Calculated properties

With VASP (PBE), we obtain for NV⁻ in 3C-SiC with back C at (−1.8, +0.2, +2)% strain a zero-field splitting D of 2228 MHz, a rhombic splitting E of 408 MHz, a contact coupling a of ¹³C at C1 of 45.7 MHz and a dipolar coupling b of ¹³C at C1 of 28.1 MHz.